DFT results

When AgPS3 (Immm, no. 71) is calculated with PBEsol (remark: doubtful: it relaxed to a cell whose proportions differ from the given one's by over 8%), the energy of formation is 0.01 eV/atom.

We ran vdW-DF-cx on KLi3Ta4O12 (Im-3, no. 204) and found that its energy of formation is -2.97 eV/atom.

When Ti3Ni4 (I4/mmm) is calculated with GAM, the energy of formation is -0.25 eV/atom.

When TaHg3 (P-6m2, no. 187) is calculated with HSE06, the energy of formation is 0.25 eV/atom.

When BiSbTe3 (C2/m, no. 12) is calculated with rev-vdW-DF2, the energy of formation is -0.12 eV/atom.

When WGe4C5 (R3m, no. 160) is calculated with PET-OMAD-S (machine-learned potential), the energy of formation is 0.48 eV/atom.

We ran r²SCAN on ZnHg3STe3 (R3m, no. 160) and found that its energy of formation is -0.26 eV/atom.

We ran r²SCAN on Mg4S2SeTe (I-42m) and found that its energy of formation is -1.42 eV/atom.